Simulation summary

At the TM level, the L12 AgCu₃ (111) surface in Pm3̄m (8.6 Å film) (remark: doubtful: it includes the strain energy of another functional's geometry) shows a surface energy γ of 1.60 J/m2.
At the r²SCAN level, a neutral niobium antisite on the hafnium site (site 2 of 3) in C₈Hf₃NbTa₄ in Cm (48-atom cell, from the pure elements) shows a defect formation enthalpy ΔHf of 0.97 eV.
According to PBEsol, La₂LiNbO₆ in P2₁/c has an average electron effective mass of 2.05 m₀.
At the PBEsol level, a (10-10) film of Pd2AuCuSn4 (about 11 Å thick, with In for the outermost Sn) shows a vacuum work function of 4.08 eV.
At the TASK level, Na₃NbSe₄ in I4̄3m shows a directional harmonic mean hole mass ⟨1/mh*⟩⁻¹ of 0.757 m₀.
At the vdW-DF2 level, a neutral Nb vacancy (4-fold site) in MgTiNb2O8 in C2 (24-atom cell, from the pure elements) (remark: doubtful: the cell isn't fully relaxed) shows a defect formation enthalpy ΔHf of 15.28 eV.
According to PBEsol, lithium-site mercury (7-fold site) in CeLi₃Sb₂ in P3̄m1 (1 in 27) (remark: doubtful: the moment doesn't fit the electron count, so bands are partly filled on this k-mesh) has a total spin moment ms of the cell of 8.739 μB and a maximum site-projected spin moment of 0.912 μB.
According to LDA, the SnV₂ (100) surface in I4/mmm (6.5 Å film) (remark: doubtful: it includes the strain energy of another functional's geometry) has a surface energy γ of 2.25 J/m2.
According to PET-MAD-S 1.6 (machine-learned potential), tin-site copper in Sb₂SnTe₄ in R3̄m (1 in 4) (remark: doubtful: it includes the strain energy of another functional's geometry) has an energy of substitution of 0.86 eV.
At the rVV10 level, the Ba₂H₆Os (111) surface in Fm3̄m (4.6 Å film) shows a calculated band gap of 1.38 eV.
According to rev-vdW-DF2, the TaTi₃ (100) surface in Imm2 (5.6 Å film) has a DOS within ~0.2 eV of EF of 1.681 states/eV per atom.
At the HSE06 level, rubidium-site barium in CdCl₃FRb₂ in Immm (1 in 10) shows a calculated width of the largest electronic gap close to EF of 4.573 eV and a calculated energy separation between the highest filled and lowest empty states of 0.000 eV.
At the vdW-DF level, the (100) surface of Ta5W in Cmmm (13.8 Å film) shows a calculated band gap of 0.00 eV.
At the PBEsol level, a neutral As interstitial in CsMg2Zn2As3 in Pmmm (32-atom cell) (remark: doubtful) shows a total spin moment ms of the cell of 0.333 μB and a maximum site-projected spin moment of 0.061 μB.
According to r²SCAN, FeGa₃Sc₃Sn₂ in P6̄2m has a DOS within ~0.2 eV of EF of 0.190 states/eV per atom.
At the vdW-DF-C09 level, the (10-10) surface of NiPtBi2 in P-3m1 (11.1 Å film) shows a DOS within ~0.2 eV of EF of 0.612 states/eV per atom.
According to HSE12s, the AsAuCa (112̄0) surface in P6̄m2 (19.5 Å film) has a vacuum work function of 3.90 eV.
At the SOGGA level, tin-site indium in CuPd₂Sn in P4/mmm (1 in 8) shows a DOS within ~0.4 eV of EF of 0.448 states/eV per atom.
At the v2-sregTM level, the Al₅Co (112̄0) surface in P3̄m1 (8.4 Å film) (remark: doubtful) shows a DOS within ~0.2 eV of EF of 0.512 states/eV per atom.
At the r²SCAN+SOC level, the ordered Cd₀.₇₅Hg₀.₂₅Se (110) surface in Pmn2₁ (11.3 Å film) (remark: doubtful: it includes the strain energy of another functional's geometry) shows a surface energy γ of 0.27 J/m2.
According to PBEsol, HfMoSi4 in P4/mmm has a DOS within ~0.2 eV of EF of 0.274 states/eV per atom.
At the LDA level, the (100) surface of SrSn2Te3 in Immm (9.1 Å film) shows an ionization energy of 4.42 eV.
At the HSE06 level, CsH₆KPd in F4̄3m shows a modulus of rigidity (Hill average) of 5.10 GPa, a Hill-averaged Young's modulus of 13.60 GPa, a ΔH_mix relative to K₂PdH₆ (Fm3̄m) and Cs₂PdH₆ (Fm3̄m) of 17.49 meV atom⁻¹, a νH of 0.333, a speed of sound (longitudinal, polycrystalline) of 2.667 km/s and a transverse sound velocity vt of the polycrystalline aggregate of 1.333 km/s.
According to PET-OMat-S (machine-learned potential), a neutral niobium antisite on the ruthenium site in Ir₂NbRu in P4/mmm (32-atom cell, from the pure elements) has a defect formation enthalpy ΔHf of 0.13 eV.